Computed values

We ran DFT (r2SCAN) on tetragonal zinc germanium diphosphide (I-4, tetragonal) and found that its ρ is 4.17 g/cm³, its decomposition energy ΔEd (compound minus competing phases) is 7 meV/atom and its cohesive energy is 3.31 eV/atom. Experiment gives ZnGeP2 (chalcopyrite, I-42d) a density of 4.17 g/cm³. We ran r²SCAN+rVV10 on orthorhombic HgMgSe₂ (Pmn2₁, orthorhombic) and found that its ρ is 5.79 g/cm³, its decomposition energy ΔEd (compound minus competing phases) is 35 meV/atom and its cohesive energy is 2.82 eV/atom. When tetragonal indium(II) oxide (I4/mmm, tetragonal) is calculated with DFT (r2SCAN), the ρ is 5.97 g/cm³, the decomposition energy ΔEd (compound minus competing phases) is -5 meV/atom and the cohesive energy is 4.17 eV/atom. When tetragonal Al₄NiFe₃ (P4/mmm, tetragonal) is calculated with DFT (r2SCAN), the ρ is 5.68 g/cm³, the decomposition energy ΔEd (compound minus competing phases) is 35 meV/atom, the cohesive energy is 4.46 eV/atom and the density of states at the Fermi level is 0.40 per eV per atom. We ran r²SCAN+rVV10 on alpha-diarsenic tritelluride and found that its ρ is 6.04 g/cm³, its decomposition energy ΔEd (compound minus competing phases) is -7 meV/atom and its cohesive energy is 2.73 eV/atom. As measured, it has a density of 6.25 g/cm³ (monoclinic) and a cohesive energy of 2.64 eV per atom (heats of formation). We ran DFT (r2SCAN) on trigonal Cu₁₀Ni₅C₂ (P-3m1, trigonal) and found that its ρ is 8.79 g/cm³, its decomposition energy ΔEd (compound minus competing phases) is 88 meV/atom, its cohesive energy is 4.47 eV/atom and its density of states at the Fermi level is 0.43 per eV per atom. We ran DFT (r2SCAN) on trigonal Ta₂CSe (P3m1, trigonal) and found that its ρ is 11.62 g/cm³, its decomposition energy ΔEd (compound minus competing phases) is 42 meV/atom, its cohesive energy is 7.30 eV/atom and its density of states at the Fermi level is 0.20 per eV per atom. When Cs2Ag7Cd8 (P-3) is calculated with r²SCAN+rVV10, the ρ is 6.67 g/cm³, the cohesive energy is 2.06 eV/atom and the density of states at the Fermi level is 0.362 per eV per atom. When trigonal Bi₃Ba₂SbO₁₂ (P-31m, trigonal) is calculated with r²SCAN+rVV10, the ρ is 6.65 g/cm³, the decomposition energy ΔEd (compound minus competing phases) is 8 meV/atom and the cohesive energy is 4.38 eV/atom. We ran DFT (r2SCAN) on hexagonal uranium diboride (P6/mmm, hexagonal) and found that its ρ is 12.90 g/cm³, its decomposition energy ΔEd (compound minus competing phases) is -128 meV/atom, its cohesive energy is 6.55 eV/atom and its density of states at the Fermi level is 0.66 per eV per atom. As measured, it has a density of 12.7 g/cm³ (298 K) and a cohesive energy of 430.3 kcal/mol (derived from the formation enthalpy). When monoclinic VCuO₂ (C2/m, monoclinic) is calculated with r²SCAN+U, the ρ is 5.42 g/cm³ and the decomposition energy ΔEd (compound minus competing phases) is 44 meV/atom. We ran DFT (r2SCAN) on tetragonal TaScN (P4/nmm, tetragonal) and found that its ρ is 9.65 g/cm³, its decomposition energy ΔEd (compound minus competing phases) is 48 meV/atom, its cohesive energy is 7.00 eV/atom and its density of states at the Fermi level is 0.46 per eV per atom.